Computed values

r²SCAN+U predicts that Ni9O10 in P-1, no. 2 has a density of 6.39 g/cm³ and an energy above competing phases of 42 meV/atom. r²SCAN0 predicts that TlAg7Bi8F32 in P4/mmm, no. 123 has a calculated band gap of 4.75 eV. r²SCAN+U gives alpha-cobalt metavanadate in C2/m, no. 12 a shear modulus of 39 GPa and a Young's modulus of 96 GPa. r²SCAN+rVV10 gives AlWO4F in C2/c, no. 15 an energy of formation of -2.83 eV/atom. r²SCAN gives CuNbO3 in R-3, no. 148 an energy of formation of -2.07 eV/atom. r²SCAN gives holmium tetraboride in P4/mbm, no. 127 (remark: 4f moments left out) a net moment of 0.00 μB/atom. r²SCAN predicts that a (310) slab of WAl2C3 in Cmc2_1, no. 36 has a surface energy of 2.06 J/m2. r²SCAN predicts that hafnium disulfide in P-3m1, no. 164 has a net moment of 0.00 μB/atom. r²SCAN predicts that a V_S[0] center in Sc4GaS2 in Cmcm, no. 63 (in the sulfur-rich limit) has a defect formation energy of 4.81 eV. HSEsol gives Sr7Sn23Sb2O32 in P1, no. 1 a calculated band gap with spin-orbit coupling of 0.88 eV, a density of 5.97 g/cm³ and an energy above competing phases of 138 meV/atom. r²SCAN gives CaCu2O4 in Ccce, no. 68 a bulk modulus of 75 GPa. r²SCAN gives a (110) slab of Zr3O3N2 in Cmc2_1, no. 36 a surface energy of 1.11 J/m2. r²SCAN gives Fe5CoGe6 in P2/m, no. 10 a density of 7.40 g/cm³, an energy above competing phases of 77 meV/atom, a cohesive energy of 4.27 eV/atom and a states at Fermi level of 0.46 per eV per atom. r²SCAN gives NaSr2Ti3ON5 in P4/nmm, no. 129 a mean surface energy of the equilibrium shape of 0.87 J/m², a share of the equilibrium shape on its main form of face of 52 %, a flatness of the equilibrium shape of 2.26, an elongation of the equilibrium shape of 1, a sphericity of the equilibrium shape of 0.81 and a formation energy of a 5 nm particle of -1.646 eV per atom. r²SCAN gives a V_O[0] center in RbBa3Zr4O12 in Im-3m, no. 229 a change of the net moment by a vacancy of -2.53 μB. r²SCAN+rVV10 gives Cs2LiY3Se6 in P321, no. 150 a shear modulus of 18 GPa and a Young's modulus of 44 GPa.